Calculated properties

Calculations on hexagonal TbHgPb [P6₃mc] with r²SCAN yield a formation enthalpy of -0.41 eV per atom.

With r²SCAN, we obtain for trigonal MgHfNb₂N₄ [P3̄m1] a formation enthalpy of -1.49 eV per atom.